Q: What does optB88-vdW give for a bismuth substitutional on molybdenum (Bi_Mo) in MoW2Te6 in P-6m2 (1 in 4) (remark: doubtful: it includes the strain energy of another functional's geometry)?
A: The substitution energy E_sub is 3.52 eV.

Task: estimate the PET-OMat-S (machine-learned potential) result for the (001) surface of Cu2Al in I41/amd (11.1 Å film).
Answer: E_surf 1.43 J/m²

Task: estimate the HSE06 result for SnPtRuSc (100) in I-4m2 (10.7 Å film).
Answer: computed bandgap energy 0.00 eV

Q: What does r2SCAN+D3(BJ) give for WMoTa2Se8 in Pm?
A: The volume is 21.2 Å3/atom.

Task: estimate the HSE12 result for Ni4Co4Mn (100) in I4/mmm (14.8 Å film).
Answer: computed bandgap energy 0.00 eV

Q: What does r2SCAN give for a zinc substitutional on chromium (Zn_Cr) in CrSbSe3 in Pnma (1 in 8)?
A: The M_tot per cell is 20 Bohr magnetons and the max. atomic spin moment ms is 3.052 Bohr magnetons.

Q: What does r2SCAN give for a neutral aluminum-site vacancy (V_Al) (site 9 of 9) in Al9InSb10 in P1 (40-atom cell, from the pure elements) (remark: doubtful)?
A: The formation enthalpy is 2.78 eV.

Q: What does PET-MAD-S 1.6 (machine-learned potential) give for PdLaGeN in P4/nmm?
A: The ΔEf is -1.03 eV atom⁻¹.

Task: estimate the HSE06 result for a neutral Ca-on-Zn antisite in Ca2Rh3Zn in R-3m (24-atom cell, from the pure elements) (remark: doubtful: it includes the strain energy of another functional's geometry).
Answer: formation enthalpy 1.77 eV

Task: estimate the PBEsol result for HgCd4S4Se (100) in Imm2 (8.3 Å film).
Answer: conduction band minimum below the vacuum level 4.50 eV

Q: What does PBEsol give for a neutral lithium interstitial defect (Li_i) in Na2CS3 in C2/c (36-atom cell, from the pure elements)?
A: The formation enthalpy is -0.73 eV.

Task: estimate the HSE06 result for La2SiGe in P2_1/m.
Answer: volume 26.3 Å3/atom

Task: estimate the r2SCAN result for Ag9Cu in P2/m.
Answer: ΔEf 0.04 eV atom⁻¹

Task: estimate the r2SCAN result for NbHf4C2N3 in I4mm.
Answer: density of states within about 0.2 eV of the Fermi energy 0.312 states/eV per atom

Q: What does HSE06 give for a phosphorus substitutional on nitrogen (P_N) (4-fold site) in U2N3 in P-3m1 (1 in 18)?
A: The M_tot per cell is 18 Bohr magnetons and the max. atomic spin moment ms is 1.442 Bohr magnetons.

Task: estimate the PBEsol result for Pb2CdSe2Te in Immm.
Answer: Debye temperature from elastic constants 181.6 K